First-principles data

Crystal	Case	Method	Density of states within about 0.2 eV of the Fermi level [states/eV per atom]
NbMo4	(010) film, about 9 Å thick ({110} on the underlying cubic axes), with Re for the outermost Mo	r2SCAN	0.809